Computed values

| Compound | Symmetry | System | Method | Result |
|---|---|---|---|---|
| Ti₄NbN₅ | R3̄m | neutral Ti_Nb defect, 40-atom cell | r²SCAN | DOS within ~0.4 eV of EF 0.412 states/eV per atom |
| TiTaO₄ | I4₁md | - | PBE | DOS within ~0.4 eV of EF 0.450 states/eV per atom; spin polarization ratio near the Fermi energy 64.16 %; largest on-site spin moment 0.534 μ_B |